At the r²SCAN level, BeZn2Te3 (space group Imm2) shows a lowest q = 0 optical phonon frequency ν_opt (minus sign if imaginary) of 59.37 cm-1, a Tr(κ_L)/3 at 300 K of 16.17 W/mK and a directionally averaged lattice thermal conductivity at 300 K without isotope scattering of 16.99 W/mK.
According to LDA, YScB4 (space group P6/mmm) has a formation energy per atom of -0.77 eV atom⁻¹.
At the PET-OMat-S (machine-learned potential) level, Sr2Ni3 (space group P-3m1) shows a C44 of 6.63 GPa and a polycrystalline Poisson's ratio ν (Hill average) of 0.316.
According to rev-vdW-DF2, Mg2Ga2Se5 (space group P-3m1) (on the lattice of Mg2Al2Se5) has a computed E_gap of 0.38 eV.
According to HSE06, Ag2HgSnTeSe3 (space group Cm) (remark: doubtful: the gap is so narrow that the bands may be inverted) has an electron effective mass of 0.04 m₀.
At the PBEsol level, stannite copper cadmium germanium selenide shows a formation energy per atom of -0.32 eV atom⁻¹.
At the PET-OMat-S (machine-learned potential) level, Pb3Si2 (space group R-3m) shows a B_0 of 38 GPa.
At the GW (G₀W₀@PBEsol) level, half-Heusler NbIrGe (space group F-43m) shows a computed E_gap of 0.94 eV.
According to PBEsol, Al4As3Sb (space group Pmm2) ((001)-plane biaxial strain: +1%, cell clamped out of plane) has a strain-induced change in total energy of 2.150 meV atom⁻¹ and a ⟨σ_∥⟩ (tension positive) of 1.436 GPa.
At the vdW-DF-cx level, rock-salt cadmium(II) selenide (-2.4% (110) biaxial strain) (remark: without LO-TO splitting) shows an ω_max(Γ) of 143 cm-1. Experiment gives unstrained CdSe (wurtzite, P63mc) a zone-centre TO phonon of 165 cm⁻¹ (single crystal, 300 K, average of A1 and E1, unpolarised light, far-infrared reflectivity).
According to r²SCAN+D3(BJ), niobium(IV) sulfide (space group R-3m) (P = 0.5 GPa) has a lowest q = 0 optical phonon frequency ν_opt (minus sign if imaginary) of 222.9 cm-1.
According to r²SCAN+SOC, Cu2Sn (space group P-3m1) has a V/N of 15.6 Å^3/atom.